When bcc tantalum is calculated with vdW-DF-cx, the speed of sound for longitudinal waves is 4.19 km/s, the transverse acoustic velocity is 1.98 km/s and the characteristic Debye temperature Θ is 255 K. Measurements on Ta (Im-3m) find a longitudinal speed of sound of 4.113 km/s (298 K, quasi-isotropic), a transverse speed of sound of 2.031 km/s (298 K, quasi-isotropic) and a Debye temperature of 245 K (bcc, calorimetric, approximate). We ran RPBE on cubic Laves phase NbCr2 and found that its ΔHf is -0.03 eV per atom. Experiment gives NbCr2 (Fd-3m) a formation enthalpy of -5 kcal/mol (298 K).